First-principles data

DFT-r2SCAN run on Y2Ga (I4/mcm) finished: net spin moment = 0.00 μ_B/atom